1. low quartz (silicon dioxide), C–C defect pair (C_O–C_Si), in its lowest form at each charge: DD-r2SCAN (remark: depends on the cell's size; not checked against measurements) relaxation volume (charge 0) -6.6 Å³, slope of the formation energy with tensile biaxial strain in the (001) plane (charge 0) 114 meV/%, slope of the formation energy with tensile strain under uniaxial stress along [100] (charge 0, minimum over orientations) 11 meV/%, slope of the formation energy with tensile strain under uniaxial stress along [100] (charge 0, maximum over orientations) 103 meV/%
2. ZnO (zinc(II) oxide), Ag–In defect pair (Ag_Zn–In_Zn), in its lowest form at each charge: hybrid DFT (HSE06) (remark: not checked against measurements) relaxation volume (charge 0) 14.9 Å³, slope of the formation energy with tensile biaxial strain in the (001) plane (charge 0) -160 meV/%, slope of the formation energy with tensile strain under uniaxial stress along [100] (charge 0, minimum over orientations) -47 meV/%, slope of the formation energy with tensile strain under uniaxial stress along [100] (charge 0, maximum over orientations) -44 meV/%
3. 4H-silicon carbide, As–N defect pair (As_Si–N_C), in its lowest form at each charge: DFT (r2SCAN) (remark: not checked against measurements) relaxation volume (charge 0) 5.5 Å³, slope of the formation energy with tensile biaxial strain in the (001) plane (charge 0) -203 meV/%, slope of the formation energy with tensile strain under uniaxial stress along [100] (charge 0, minimum over orientations) -134 meV/%, slope of the formation energy with tensile strain under uniaxial stress along [100] (charge 0, maximum over orientations) 24 meV/%
4. β-gallia [C2/m, No. 12], Be–S defect pair (Be_Ga–S_O), in its lowest form at each charge: hybrid DFT (HSE06) (remark: not checked against measurements) relaxation volume (charge -1, Fermi level at the valence band top) 2.7 Å³, relaxation volume (charge -1, Fermi level at the conduction band bottom) -4.7 Å³, slope of the formation energy with tensile biaxial strain in the (001) plane (charge -1, Fermi level at the valence band top) 62 meV/%, slope of the formation energy with tensile strain under uniaxial stress along [100] (charge -1, Fermi level at the valence band top) 34 meV/%
5. rock-salt tantalum monocarbide [Fm-3m, No. 225], N at an interstitial site (N_i), in the lowest form on its migration path: DFT-PBEsol (remark: not checked against measurements) relaxation volume 10.3 Å³
6. GaN (gallium(III) nitride), Cd–Mn defect pair (Cd_Ga–Mn_Ga), in its lowest form at each charge: hybrid DFT (HSE06) (remark: not checked against measurements) relaxation volume (charge +1, Fermi level at the valence band top) 6.7 Å³, relaxation volume (charge +1, Fermi level at the conduction band bottom) 12.8 Å³, slope of the formation energy with tensile biaxial strain in the (001) plane (charge +1, Fermi level at the valence band top) -148 meV/%, slope of the formation energy with tensile strain under uniaxial stress along [100] (charge +1, Fermi level at the valence band top) -50 meV/%
7. bixbyite In2O3 [Ia-3], Al on In's site next to Si on In's site, in its lowest form at each charge: DFT (r2SCAN) (remark: not checked against measurements) relaxation volume (charge +1, Fermi level at the valence band top) -18.3 Å³, relaxation volume (charge +1, Fermi level at the conduction band bottom) -12.9 Å³, slope of the formation energy with tensile biaxial strain in the (001) plane (charge +1, Fermi level at the valence band top, minimum over orientations) 127 meV/%, slope of the formation energy with tensile biaxial strain in the (001) plane (charge +1, Fermi level at the valence band top, maximum over orientations) 281 meV/%, slope of the formation energy with tensile strain under uniaxial stress along [110] (charge +1, Fermi level at the valence band top, minimum over orientations) -17 meV/%, slope of the formation energy with tensile strain under uniaxial stress along [110] (charge +1, Fermi level at the valence band top, maximum over orientations) 135 meV/%
8. CaF2 (calcium fluoride) [Fm-3m, No. 225], Na–F defect pair (Na_Ca–F_i), in its lowest form at each charge: DD-r2SCAN (remark: not checked against measurements) relaxation volume (charge +1, Fermi level at the valence band top) 15.1 Å³, relaxation volume (charge +1, Fermi level at the conduction band bottom) 26.5 Å³
9. GaP (gallium(III) phosphide), Zr substitutional on Ga (Zr_Ga), in its lowest form at each charge: DD-r2SCAN (remark: not checked against measurements) relaxation volume (charge -1, Fermi level at the valence band top) 12.8 Å³, relaxation volume (charge -1, Fermi level at the conduction band bottom) 15.7 Å³, slope of the formation energy with tensile biaxial strain in the (001) plane (charge -1, Fermi level at the valence band top) -83 meV/%, slope of the formation energy with tensile strain under uniaxial stress along [110] (charge -1, Fermi level at the valence band top) -41 meV/%
10. rutile GeO2 [P42/mnm], Cr on Ge's site, in its lowest form at each charge: DD-r2SCAN (remark: not checked against measurements) relaxation volume (charge +1, Fermi level at the valence band top) -0.1 Å³, relaxation volume (charge +1, Fermi level at the conduction band bottom) 8.2 Å³
11. Si (silicon), Pt–Li defect pair (Pt_Si–Li_i), in its lowest form at each charge: hybrid DFT (HSE06) (remark: the spin is unsure) relaxation volume (charge +1, Fermi level at the valence band top) 3.6 Å³, relaxation volume (charge +1, Fermi level at the conduction band bottom) 0.7 Å³, slope of the formation energy with tensile biaxial strain in the (001) plane (charge +1, Fermi level at the valence band top, minimum over orientations) -107 meV/%, slope of the formation energy with tensile biaxial strain in the (001) plane (charge +1, Fermi level at the valence band top, maximum over orientations) 12 meV/%, slope of the formation energy with tensile strain under uniaxial stress along [110] (charge +1, Fermi level at the valence band top, minimum over orientations) -133 meV/%, slope of the formation energy with tensile strain under uniaxial stress along [110] (charge +1, Fermi level at the valence band top, maximum over orientations) 33 meV/%
12. zircon (ZrSiO4), Al–vacancy defect pair (Al_Si–V_O), in its lowest form at each charge: DFT (r2SCAN) (remark: not checked against measurements) relaxation volume (charge +2, Fermi level at the valence band top) 5.5 Å³, relaxation volume (charge +2, Fermi level at the conduction band bottom) 14.3 Å³
13. cubic Y2O3 [Ia-3], Ca on Y's site next to a vacancy of O, in its lowest form at each charge: DD-r2SCAN (remark: not checked against measurements) relaxation volume (charge -1, Fermi level at the valence band top) 4.4 Å³, relaxation volume (charge -1, Fermi level at the conduction band bottom) -0.3 Å³, slope of the formation energy with tensile biaxial strain in the (001) plane (charge -1, Fermi level at the valence band top, minimum over orientations) -52 meV/%, slope of the formation energy with tensile biaxial strain in the (001) plane (charge -1, Fermi level at the valence band top, maximum over orientations) -36 meV/%, slope of the formation energy with tensile strain under uniaxial stress along [110] (charge -1, Fermi level at the valence band top, minimum over orientations) -34 meV/%, slope of the formation energy with tensile strain under uniaxial stress along [110] (charge -1, Fermi level at the valence band top, maximum over orientations) -3 meV/%
14. monoclinic HfO2 [P21/c], S on O's site next to Zr on Hf's site, in its lowest form at each charge: DD-r2SCAN (remark: not checked against measurements) relaxation volume (charge 0) 3.4 Å³, slope of the formation energy with tensile biaxial strain in the (001) plane (charge 0) -303 meV/%, slope of the formation energy with tensile strain under uniaxial stress along [100] (charge 0) -9 meV/%
15. alpha-aluminium oxide, Ge–Zn defect pair (Ge_Al–Zn_Al), in its lowest form at each charge: DD-r2SCAN (remark: not checked against measurements) relaxation volume (charge 0) 5.9 Å³, slope of the formation energy with tensile biaxial strain in the (001) plane (charge 0) -179 meV/%, slope of the formation energy with tensile strain under uniaxial stress along [100] (charge 0) -63 meV/%
16. AlN (aluminum nitride), Li–Zn defect pair (Li_Al–Zn_Al), in its lowest form at each charge: hybrid DFT (HSE06) (remark: not checked against measurements) relaxation volume (charge -1, Fermi level at the valence band top) 8.2 Å³, relaxation volume (charge -1, Fermi level at the conduction band bottom) 1.2 Å³, slope of the formation energy with tensile biaxial strain in the (001) plane (charge -1, Fermi level at the valence band top) -300 meV/%, slope of the formation energy with tensile strain under uniaxial stress along [100] (charge -1, Fermi level at the valence band top, minimum over orientations) -126 meV/%, slope of the formation energy with tensile strain under uniaxial stress along [100] (charge -1, Fermi level at the valence band top, maximum over orientations) -97 meV/%
17. C (carbon) [Fd-3m, No. 227], S–C defect pair (S_C–C_i), in its lowest form at each charge: hybrid DFT (HSE06) relaxation volume (charge +1, Fermi level at the valence band top) 16.5 Å³, relaxation volume (charge +1, Fermi level at the conduction band bottom) 17.3 Å³, slope of the formation energy with tensile biaxial strain in the (001) plane (charge +1, Fermi level at the valence band top, minimum over orientations) -1095 meV/%, slope of the formation energy with tensile biaxial strain in the (001) plane (charge +1, Fermi level at the valence band top, maximum over orientations) -551 meV/%, slope of the formation energy with tensile strain under uniaxial stress along [110] (charge +1, Fermi level at the valence band top, minimum over orientations) -569 meV/%, slope of the formation energy with tensile strain under uniaxial stress along [110] (charge +1, Fermi level at the valence band top, maximum over orientations) -222 meV/%
18. GaAs (gallium(III) arsenide), Fe–vacancy defect pair (Fe_Ga–V_Ga), in the lowest form on its migration path: hybrid DFT (HSE06) (remark: the same calculation in r2SCAN missed its lab check) relaxation volume (charge -3, Fermi level at the valence band top) -11.7 Å³, relaxation volume (charge -3, Fermi level at the conduction band bottom) -67.9 Å³
19. β-silicon nitride, Hf–P defect pair (Hf_Si–P_Si), in its lowest form at each charge: DFT (r2SCAN) (remark: not checked against measurements) relaxation volume (charge -3, Fermi level at the valence band top) 15.1 Å³, relaxation volume (charge -3, Fermi level at the conduction band bottom) 8.2 Å³, slope of the formation energy with tensile biaxial strain in the (001) plane (charge -3, Fermi level at the valence band top) -538 meV/%, slope of the formation energy with tensile strain under uniaxial stress along [100] (charge -3, Fermi level at the valence band top, minimum over orientations) -239 meV/%, slope of the formation energy with tensile strain under uniaxial stress along [100] (charge -3, Fermi level at the valence band top, maximum over orientations) -73 meV/%
20. sphalerite (zinc(II) sulfide), Al–vacancy defect pair (Al_Zn–V_Zn), in its lowest form at each charge: DFT (r2SCAN) (remark: not checked against measurements) relaxation volume (charge -1, Fermi level at the valence band top) -9.0 Å³, relaxation volume (charge -1, Fermi level at the conduction band bottom) -18.4 Å³, slope of the formation energy with tensile biaxial strain in the (001) plane (charge -1, Fermi level at the valence band top, minimum over orientations) 30 meV/%, slope of the formation energy with tensile biaxial strain in the (001) plane (charge -1, Fermi level at the valence band top, maximum over orientations) 38 meV/%, slope of the formation energy with tensile strain under uniaxial stress along [110] (charge -1, Fermi level at the valence band top, minimum over orientations) 13 meV/%, slope of the formation energy with tensile strain under uniaxial stress along [110] (charge -1, Fermi level at the valence band top, maximum over orientations) 20 meV/%
21. Cu2O (dicopper oxide) [Pn-3m, No. 224], Cl–Zn defect pair (Cl_O–Zn_Cu), in its lowest form at each charge: DD-r2SCAN (remark: not checked against measurements) relaxation volume (charge +1, Fermi level at the valence band top) 18.5 Å³, relaxation volume (charge +1, Fermi level at the conduction band bottom) 21.8 Å³
22. Si2N2O [Cmc21], Sc on Si's site, in its lowest form at each charge: DD-r2SCAN (remark: not checked against measurements) relaxation volume (charge -1, Fermi level at the valence band top) 14.9 Å³, relaxation volume (charge -1, Fermi level at the conduction band bottom) 4.7 Å³, slope of the formation energy with tensile biaxial strain in the (001) plane (charge -1, Fermi level at the valence band top) -261 meV/%, slope of the formation energy with tensile strain under uniaxial stress along [100] (charge -1, Fermi level at the valence band top) -149 meV/%
23. HfZrO4 [Pc], La on Zr's site next to Ti on Hf's site, an ordered alloy, in its lowest form at each charge: DD-r2SCAN (remark: not checked against measurements) relaxation volume (charge -1, Fermi level at the valence band top) 9.8 Å³, relaxation volume (charge -1, Fermi level at the conduction band bottom) 7.7 Å³, slope of the formation energy with tensile biaxial strain in the (001) plane (charge -1, Fermi level at the valence band top) -183 meV/%, slope of the formation energy with tensile strain under uniaxial stress along [100] (charge -1, Fermi level at the valence band top) -30 meV/%
24. Ni3Si (trinickel silicide) [Pm-3m, No. 221], interstitial P diffusion, on the way P takes a site of Ni and pushes that atom out, at the highest saddle for diffusion in three dimensions, P next to 8 Ni and 4 Si, host Ni displaced off the lattice sites: DFT (r2SCAN) (remark: rough, from a coarse k-mesh) relaxation volume 21.3 Å³